DFT results

With DFT-r2SCAN, we obtain for Sn₄Ag₃PdLa₂ (P4̄m2, No. 115) an electrons per atom (filled shells, La 5d) of 2.1, a band centre from the Fermi level (filled shells, La 5d) of -2.03 eV, an electrons per atom (filled shells, La 4f) of 0.1, a band centre from the Fermi level (filled shells, La 4f) of -1.45 eV, an electrons per atom (filled shells, Pd 4d) of 9.3 and a band centre from the Fermi level (filled shells, Pd 4d) of -2.98 eV. With r²SCAN+U, we obtain for V₂AmCr₂La₃O₁₂ (P2, No. 3) a largest spin moment within a sphere of 5.63 μB.